DFT results

When TiScN₂ (space group R3̄m) is calculated with r2SCAN, the ΔHf is -2.06 eV atom⁻¹.
We ran r²SCAN+rVV10 on InTeI (space group P2₁/c) and found that its ΔHf is -0.53 eV atom⁻¹.
When ordered Ba₀.₅Sr₀.₅Be₂N₂ (space group I4/mcm) is calculated with r²SCAN+rVV10, the ΔHf is -1.22 eV atom⁻¹.
We ran r2SCAN on CuCo2O3 (space group Immm) and found that its ΔHf is -0.89 eV atom⁻¹.
We ran r²SCAN+rVV10 on PtCs₄Te (space group Pmn2₁) and found that its ΔHf is -0.66 eV atom⁻¹.
When GaFe₅Ge₂ (space group I4/mmm) is calculated with r2SCAN, the ΔHf is 0.01 eV atom⁻¹.
When Al₂TiGe (space group I4/mmm) is calculated with r2SCAN, the ΔHf is -0.38 eV atom⁻¹.
We ran r2SCAN on MnP-type palladium monosilicide (space group Pnma) and found that its ΔHf is -0.51 eV atom⁻¹. Measurements on it find a formation enthalpy of -54 kJ/mol, or -0.28 eV/atom.
When ScPb₅KO₁₂ (space group C2/m) is calculated with r2SCAN, the ΔHf is -1.41 eV atom⁻¹.
We ran r2SCAN on Al₂Cd₃Ge₃O₁₂ garnet and found that its ΔHf is -2.10 eV atom⁻¹.
When BiSiAsO₅ (space group Cc) is calculated with r2SCAN, the ΔHf is -1.91 eV atom⁻¹.
We ran r2SCAN on C49 TiSi2 (space group Cmcm) and found that its ΔHf is -0.54 eV atom⁻¹. Measurements on TiSi2 (Fddd) find a formation enthalpy of -42.9 kcal/mol, or -0.62 eV/atom (298 K).